Simulation summary

r2SCAN+rVV10 run on ZnAlSe2 (No. 164) finished: bulk modulus = 37 GPa
r2SCAN+U run on Li11Ti6O18 (No. 11) finished: formation energy per atom = -2.8 eV per atom